Calculated properties

Formula & Symmetry & Method & Result \\
\hline
La2Cu6P3 & P-62m & r²SCAN & average volume per atom 16 Å3/atom \\
YAsSe4 & P-1 & r2SCAN+rVV10 & yttrium electric field gradient (V$_{zz}$) -2.98 ×10²¹ V/m²; electric field gradient asymmetry η at the yttrium nucleus 0.55; arsenic electric field gradient (V$_{zz}$) -3.43 ×10²¹ V/m²; electric field gradient asymmetry η at the arsenic nucleus 0.34; absolute value of eQV_zz/h at the arsenic nucleus 25.8 MHz; highest nuclear quadrupole resonance frequency of arsenic 13.2 MHz \\
tetragonal Li$_{2}$MnOF$_{3}$ & P4$_{1}$ & r2SCAN+U & Curie point T$_{c}$ 24 K; mean-field transition temperature T$_{MF}$ 133 K; asymptotic Curie temperature 133 K; width of the magnon spectrum 33 meV; spin wave stiffness D 6.2 meV Å²; exchange constant A 0.14 pJ/m \\
trigonal BaSrAu$_{2}$As$_{2}$ & P$\bar{3}$m1 & r2SCAN+rVV10 & average volume per atom 26 Å3/atom \\